Simulation summary

NaHS [P2<sub>1</sub>/m] by HSE => mean bond length between the Na site and its 10 nearest neighbours 2.914 Å